Simulation summary

ordered ZnTe₀.₂₅Se₀.₂₅S₀.₅ (#115), (3+3) SL / Stillinger-Weber (force field) / mean atomic volume 23.0 Å^3/atom